CoPt3Ni2(100) surface (C2/m), 12.9 Å film / PBEsol+DMFT / max. long-lived d moment (PM state) 1.597 μB / largest equal-time local magnetic moment of any d shell 1.924 μB / quasiparticle mass enhancement 2.923